DFT results

formula & symmetry & functional & volume per atom [Å^3/atom] \\
\hline
tetragonal Sr$_{2}$NiZnN (strontium nickel zinc nitride) & P4/mmm & r2SCAN & 21.1 \\
orthorhombic Ti-Nb-Ru-Al compound TiNbRu$_{3}$Al & Amm2 & HISS & 14.3 \\
hexagonal Ti$_{6}$Al$_{2}$P (titanium aluminum phosphide) & P-62m & r2SCAN & 16.2 \\
tetragonal SrGaN (strontium gallium nitride) & P4/nmm & r2SCAN & 18.7 \\